{"formula": "Zr4MoTc7", "sg": "P-3m1", "xc": "PBEsol", "bulk modulus [GPa]": 229}
{"formula": "MgGe2Sb2Se2", "sg": "R-3m", "xc": "r2SCAN+rVV10", "calculated least direct gap [eV]": 0.99}
{"formula": "InSiAsS", "sg": "R3m", "xc": "TASK", "calculated band gap [eV]": 1.6}
{"formula": "CaPb4Se5", "sg": "I4/m", "case": "temperature: 600, bands: hse06, doping: 19", "xc": "Boltzmann transport with scattering in proportion to the density of states (r2SCAN's bands fitted to HSE06's, with spin-orbit coupling)", "Seebeck coefficient with 10¹⁹ electrons per cm³ at 600 K, with scattering in proportion to the density of states [μV/K]": -283, "Seebeck coefficient with 10¹⁹ holes per cm³ at 600 K, with scattering in proportion to the density of states [μV/K]": 379}
{"formula": "KBaBi", "sg": "P63/mmc", "xc": "r2SCAN", "shear modulus [GPa]": 13, "Young's modulus [GPa]": 32}
{"formula": "InMoTe2Br", "sg": "Pca21", "xc": "r2SCAN+rVV10 with independent particles and HSE06's gap, where absorption reaches 1 per μm", "photon energy at which absorption reaches 1 per μm [eV]": 1.55}
{"formula": "Nb2NiSe6", "sg": "P-3m1", "xc": "r2SCAN+rVV10", "density [g/cm³]": 6.32, "energy above competing phases [meV/atom]": 19, "cohesive energy [eV/atom]": 4.63, "states at Fermi level [per eV per atom]": 0.47}
{"formula": "ilmenite sodium metaantimonate", "xc": "r2SCAN", "energy of formation [eV per atom]": -1.8}
{"formula": "Mg2RhSi2", "sg": "C2/m", "xc": "r2SCAN", "density [g/cm³]": 4.14, "energy above competing phases [meV/atom]": 11, "cohesive energy [eV/atom]": 4.14, "states at Fermi level [per eV per atom]": 0.26}
{"formula": "Cd2AuGaTe4", "sg": "I-42m", "case": "temperature: 600, bands: hse06, carriers: holes, doping: 19", "xc": "strained cells' stresses (r2SCAN+rVV10)", "longitudinal modulus, as AMSET was given it [GPa]": 71}
{"formula": "vanadium(IV) oxide(M1)", "sg": "P21/c", "case": "NSP calculation", "xc": "r2SCAN+U", "calculated least direct gap [eV]": 0.80}
{"formula": "Li2GaGeO3N", "sg": "P21", "xc": "HSE06", "calculated band gap [eV]": 4.7}